DFT results

* orthorhombic Zr₃S (Cmcm), chlorine-for-sulfur substitution (ClS), 1 out of 6: HSE06 hybrid DFT density of states within about 0.4 eV of the Fermi level 0.509 states/eV per atom
* orthorhombic Sc₅AlN₆ (Cmmm), neutral hydrogen in an interstitial position (Hᵢ), calculated in a cell of 24 atoms: MS1 calculated widest gap near the Fermi level 0.735 eV, calculated gap between filled and empty levels 0.000 eV